amorphous InGaZnO4 with a low mass density of 5.53 g cm⁻³, In atom (bonded to 6 O at 2.11 to 2.24 Å), defect-free, melt-quenched sample 8 / LAK on r²SCAN geometries (remark: such values missed their lab check, which had only other elements; a learned potential made the glass) / nuclear quadrupole interaction constant C_Q(¹¹⁵In): 144 MHz